DFT results

Cr₃Fe₄LuO₁₂ [C2/m, monoclinic] by PBE+U -> average volume per atom 11 Å3/atom
Hf₂Se₆Sn [P3̄m1, trigonal] by r²SCAN+rVV10 -> average volume per atom 26 Å3/atom